Calculated properties

Crystal; Space group; System; experiment; Method; Remark; Result
stannite Cu2ZnGeS4; I-42m; -; band gap = 2.25 eV (stannite, 300 K, direct); B3LYP; -; calculated band gap 1.74 eV
(100)-oriented La2B4O9 surface; P-1; -; -; DFT (r2SCAN); -; surface energy 0.84 J/m2
Fe2PdPt; P4/mmm; -; -; DFT (r2SCAN); -; net magnetic moment 1.78 μB/atom
hexagonal ZnS; -; -; band gap = 3.91 eV (2H, 2 K, gap at Gamma); hybrid DFT (HSE06); -; calculated band gap 3.35 eV
Ti16N17; P-1; -; -; r2SCAN+rVV10; -; bulk modulus 288 GPa
VFeSi2O6; P2_1/c; -; -; r2SCAN+U; -; volume 11.0 Å³/atom
DyKO2; R-3m; -; -; hybrid DFT (HSE06); 4f levels left out; calculated band gap 5.53 eV
(0001)-oriented Ga10Pt2Ni3 surface; R-3m; no spin; -; DFT (r2SCAN); -; surface energy 1.00 J/m2
Ta3ZnS6; P6_322; -; -; DFT (r2SCAN); -; bulk modulus 88 GPa
Al3Zr12Mg; P-6m2; -; -; DFT (r2SCAN); -; "shear modulus 43 GPa; Young's modulus 112 GPa"
W6Ti3CsSi18N36; P-6m2; -; -; DFT (r2SCAN); the magnetic order is undecided; net magnetic moment 0.04 μB/atom
HfAlCoTe3; P-3m1; -; -; r2SCAN+rVV10; -; calculated least direct gap 0.63 eV
(001)-oriented Hg2Cu2Nb surface; I4/mmm; slab: large; -; DFT (r2SCAN); -; adsorption energy of H by r2SCAN 0.50 eV
TiB4O2N4; P3; -; -; DFT (r2SCAN); -; "density 2.67 g/cm³; energy above competing phases 53 meV/atom; cohesive energy 6.79 eV/atom"
TaS2Cl2; Fddd; -; -; G0W0 with spin-orbit coupling; -; calculated band gap 2.82 eV
(001)-oriented ZrInAgF8 surface; P-1; -; -; DFT (r2SCAN); -; ionization energy 7.57 eV
(0001)-oriented Nb4Ga2In3Li3O8 surface; P-3; -; -; DFT (r2SCAN); -; adsorption energy of whole H2O in r2SCAN -0.14 eV
(010)-oriented Ga4Sb2O9 surface; Pbam; -; -; DFT (r2SCAN); -; surface energy 0.65 J/m2
CsTa6Te12; P-1; -; -; r2SCAN+rVV10; -; "surface energy of the lowest termination of the easiest face 0.13 J/m²; work function of the lowest termination of the easiest face 3.24 eV"
Na2Rb; P6/mmm; -; -; DFT (r2SCAN); -; bulk modulus 4 GPa
YScO3; Pnma; -; -; HSE06, of the electrons alone, at long wavelengths; -; "birefringence 0.047; refractive index 2.018"
PtNi2Co3; C2/m; -; -; DFT (r2SCAN); -; "density 11.72 g/cm³; energy above competing phases 29 meV/atom; cohesive energy 4.92 eV/atom; states at Fermi level 0.64 per eV per atom"
ScBeZnMgNaSe5; Pm; -; -; HSEsol; -; volume 21.0 Å³/atom
Ni6AsSe2; P-62m; -; -; DFT (PBEsol); -; net magnetic moment 0.00 μB/atom
ZnMg3N2F2; Imm2; -; -; hybrid DFT (HSE06); -; calculated band gap 2.86 eV
BN; P-62c; -; -; r2SCAN+D4; -; "calculated excess of a free layer's least direct gap over its band gap 0.11 eV; depth of a free layer's highest filled level below the vacuum's 6.04 eV; step in the vacuum level across a free layer 0.00 eV; calculated excess of a free layer's band gap over the crystal's 0.73 eV; net moment of a free layer 0 μB per nm²"
Ni3Y5; Cmcm; -; -; DFT (r2SCAN); the magnetic order is undecided; net magnetic moment 0.12 μB/atom
Sc3Ti3C4; C2/m; -; -; DFT (r2SCAN); -; net magnetic moment 0.00 μB/atom
ScAuO2; P6_3/mmc; -; -; hybrid DFT (HSE06); -; net magnetic moment 0.00 μB/atom
Th4Ba2LiRbCO3F12; Cmmm; -; -; r2SCAN+rVV10; -; volume 15.2 Å³/atom
HfGeSb6Te12; P3m1; -; -; r2SCAN+rVV10; -; volume 33.1 Å³/atom
Ag3Cl2F2; P-1; -; -; DFT (r2SCAN); -; formation energy -0.93 eV/atom